We ran r2SCAN on Cl occupying the oxygen site in a-InGaZnO<sub>4</sub> cooled from the melt at 3 K/ps (charge +1, as a chloride ion, with Cl bonded to Ga at 2.31 Å, Zn at 2.34 Å, In at 2.73 Å) (remark: a learned potential made the glass) and found that its largest harmonic vibrational wavenumber with only the defect atoms free to move is 273 cm-1 and its atoms-in-molecules (AIM) charge on that chlorine atom is -0.62 e.